DFT results

PtIr2Cu3 in P-6m2, (0001)-plane biaxial strain: +2.25% / HSE06 (remark: doubtful) / total energy per atom referenced to zero strain 21.57 meV/atom
Cu2Sn in P-3m1 / PET-OMAD-S (machine-learned potential) (remark: doubtful) / ΔE_f 0.13 eV/atom